## hexagonal close-packed Ta
DFT (r2SCAN) results
density of states within about 0.2 eV of the Fermi level: 1.228 states/eV per atom
mean Fermi velocity: 5.062 10⁵ m/s

## NaAs$_{3}$O$_{4}$Br$_{2}$ [Amm2, No. 38]
DFT (r2SCAN) results
volume: 15.9 Å³ per atom

## In$_{2}$AlB$_{2}$N$_{5}$ [Cm, No. 8]
PET-MAD-S 1.6 (machine-learned potential) results
remark: without LO-TO splitting
top optical phonon: 1048 cm⁻¹

## BaNi3 [R-3m]
DFT (r2SCAN) results
density of states within about 0.2 eV of the Fermi level: 0.818 states/eV per atom
mean Fermi velocity: 3.147 10⁵ m/s

## Cl [I4/m, No. 87]
LMBJ results
calculated smallest direct gap: 4.362 eV

## BiPTe$_{3}$ [R3m, No. 160]
HSE06+D3 results
calculated smallest direct gap: 0.645 eV

## Sn$_{2}$As$_{2}$Se$_{5}$ [P-3m1, No. 164], +4.5% shear strain between [1-100] and [0001]
rev-vdW-DF2 results
energy relative to the unstrained cell: 4.562 meV/atom
shear stress: 1.024 GPa

## ZrTe$_{3}$ [P4/mmm, No. 123]
LDA (VWN) results
remark: doubtful
density of states within about 0.2 eV of the Fermi level: 1.011 states/eV per atom
mean Fermi velocity: 4.192 10⁵ m/s